DFT results

Ba$_2$SrSiO$_5$ in I4/mcm | LDA (remark: doubtful: it includes the strain energy of another functional's geometry) | energy of mixing from Ba3SiO5 and Sr3SiO5 in the I4/mcm structure 63.77 meV/atom